First-principles data

| Compound | System | Functional | Remark | Theoretical band gap (counting any defect levels) [eV] |
|---|---|---|---|---|
| lanthanum-doped Hf0.5Zr0.5O2 in the polar Pca2_1 phase, La on 12.5% of cation sites with compensating V_O on 3.12% of O sites | (001) layer biaxially strained by +2%, one Hf14Zr14La4O62 quasirandom cell, no configurational averaging | r2SCAN+rVV10 | not checked against measurements; the polar phase is strongly distorted | 4.11 |